Calculated properties

formula	symmetry	case	functional	energy relative to the unstrained structure [meV per atom]	average of the two in-plane principal stresses (tension taken as positive) [GPa]
Na5H4F	R-3m	(0001)-plane biaxial strain: +1%	PET-MAD-S 1.6 (machine-learned potential)	0.501	0.596